Calculated properties

Mg3IrO6 (space group No. 148), +2% biaxial strain in the (0001) plane by PBEsol => atomic volume 11 Å³/atom
NbS (space group No. 187), -1% biaxial strain in the (10-10) plane by BEEF-vdW => N(E) within ~0.2 eV of EF 0.633 states/eV per atom, average band velocity magnitude at EF 5.523 10⁵ m/s, energy relative to the unstrained structure 3.649 meV per atom, direction-averaged in-plane stress σip (positive for tension) -3.543 GPa
Ag2SiO3 (space group P212121) by TASK => calculated Eg (direct) 1.587 eV
LaCe2Fe3Ge9 (space group No. 42), +1% biaxial strain in the (001) plane by r²SCAN => longest Ge–X distance (X = first-shell neighbor) 2.347 angstrom, out-of-plane strain normal to (001) -0.788 %